Within SevenNet-l3i5 (machine-learned potential), the (010) surface of CaAg3Ga3 (P21/m) (6.5 Å film) is found to have a γ_surf of 0.61 J/m².

a Ga2Ca4N(101) slab (#141) (film 9.3 angstroms in thickness) was studied in DFT (PBEsol), where its γ_surf equals 0.75 J/m².

Within DFT (PBEsol), a VTi2Si3(010) slab (#38) (film 5.6 angstroms in thickness) is found to have a γ_surf of 2.29 J/m².

The (110) surface of Pb5STe4 (C2/m) (8.5 Å film) was studied in r2SCAN+rVV10+SOC (remark: doubtful: it includes the strain energy of another functional's geometry), where its γ_surf equals 0.42 J/m².

an ordered W0.5Mo0.5(100) slab (#129) (film 6.7 angstroms in thickness) was studied in N12 (remark: doubtful: it includes the strain energy of another functional's geometry), where its γ_surf equals 3.42 J/m².

a Hf2CBi(11-20) slab (#194) (film 3.4 angstroms in thickness) was studied in r2SCAN+SOC (remark: doubtful: it includes the strain energy of another functional's geometry), where its γ_surf equals 1.25 J/m².

Within DFT (PBEsol), a Cu2P(100) slab (#129) (film 10.9 angstroms in thickness) is found to have a γ_surf of 0.97 J/m².

The (001) surface of ZrGa2Al3 (C2/c) (11.7 Å film) was studied in HSE06 hybrid DFT (remark: doubtful: it includes the strain energy of another functional's geometry), where its γ_surf equals 0.81 J/m².